CaLaPbSn5 in Pmmm, 2 + 2 superlattice by DFT-PBE -> density of electronic states g(E) within roughly 0.4 eV on either side of the Fermi level 0.477 states/eV per atom
PdNiSiGe in P21, 2 + 2 superlattice by DFT-PBE -> average bond length from Ge to its 8 closest atoms 2.623 Å, average bond length from Si to its 8 closest atoms 2.528 Å
tantalum disulphide, free-standing 2D crystal, two layers, parallel, S over S by DFT (LDA) -> density of electronic states g(E) within roughly 0.2 eV on either side of the Fermi level 0.740 states/eV per atom, interlayer binding energy of the bilayer 0.183 J/m^2
ordered GaSe0.5S0.5, free-standing 2D crystal, two layers, parallel, Se over Ga by PBE+D3(BJ) (remark: doubtful) -> electron affinity (EA) 4.3 eV
ZrNbC2 in P4/mmm by DFT (LDA) -> computed E_gap 0.0 eV
SnBiSbS4, free-standing 2D crystal, two layers, parallel, S over Sb by rev-vdW-DF2 -> computed minimum vertical band gap 0.630 eV
calcium dichloride, free-standing 2D crystal, two layers, parallel, Cl over a deeper Cl by PBEsol+D3(BJ) -> electron affinity (EA) 2.6 eV
TaWMo2As2P2 in Pm, 1 + 1 superlattice by DFT (r2SCAN) -> average bond length from P to its 6 closest atoms 2.473 Å, average bond length from As to its 6 closest atoms 2.575 Å
Hf2PdZn in P4/mmm by DFT-PBEsol -> ρ_calc 12.58 g/cm3, average nearest-neighbour interatomic distance 2.830 Å, a-axis lattice constant 3.324 Å, c 6.315 Å, average bond length from Hf to its 14 closest atoms 3.019 Å
ordered Sn0.5Si0.5O2 in F-43m by DFT (LDA) -> mean atomic volume 22 Å3/atom
HfSeTe, free-standing 2D crystal, two layers, turned 180°, Te over Te by PBE+D3(BJ) (remark: doubtful) -> electron work function 4.8 eV
BiSbSTe2, free-standing 2D crystal, two layers, turned 180°, Te over S by PBE+D3 (remark: doubtful) -> ionization energy 4.9 eV
GeSc2Se2Te2, free-standing 2D crystal, two layers, parallel, Se over Ge by hybrid DFT (HSE06) (remark: doubtful: the step to a band edge, which was taken from another method's bands, may not hold here) -> electron work function 5.5 eV
ZrTi2VSi4 in Pmmm by DFT-PBE -> density of electronic states g(E) within roughly 0.4 eV on either side of the Fermi level 0.614 states/eV per atom
Sc2AlGaN4 in Cm, 1 + 1 superlattice by DFT-PBEsol -> direction-averaged hole mass mh (harmonic mean) 0.426 m₀
NaLiAl2S4 in P3m1, 1 + 1 superlattice by SevenNet-l3i5 (machine-learned potential) -> Voigt–Reuss–Hill shear modulus 14.19 GPa, VRH-averaged elastic modulus E 37.55 GPa, single-crystal elastic constant C11 65.77 GPa, single-crystal elastic constant C12 33.67 GPa, single-crystal elastic constant C13 17.54 GPa, single-crystal elastic constant C33 54.62 GPa
Pt2NiPdGe4 in Pm, 1 + 1 superlattice by DFT-PBEsol -> computed E_gap 0.0 eV
In2AlGaO6 in P-6m2, 1 + 1 superlattice by SevenNet-l3i5+D3(BJ) (machine-learned potential) -> mean atomic volume 11 Å3/atom
ScGe2SbS5, free-standing 2D crystal, two layers, parallel, S over Sc by DFT (LDA) (remark: doubtful) -> electron work function 6.5 eV
ordered In0.5Ga0.5Se, free-standing 2D crystal, two layers, turned 180°, Se over Se by PBE+D3 (remark: doubtful) -> ionization energy 5.8 eV
ordered Hf0.5Ti0.5Si in Cmmm by DFT-PBEsol -> density of electronic states g(E) within roughly 0.4 eV on either side of the Fermi level 0.560 states/eV per atom
BiSbTe3, free-standing 2D crystal, two layers, parallel, Te over Sb by PBE+D3(BJ) (remark: doubtful) -> electron affinity (EA) 4.2 eV
MnCoP4 in P2/m by DFT (LDA) -> net spin moment 0.1 μB per atom
fcc palladium by DFT-PBEsol (remark: doubtful) -> density of electronic states g(E) within roughly 0.4 eV on either side of the Fermi level 1.636 states/eV per atom